Simulation summary

Task: estimate the DFT (PBEsol) result for Ga3Al2N3SbAs (Cm, No. 8) (remark: doubtful: the cell and its end members may not have kept one structure).
Answer: ΔE_mix vs. Cm Ga3Al2N3As2 and Cm Ga3Al2N3Sb2 58.86 meV/atom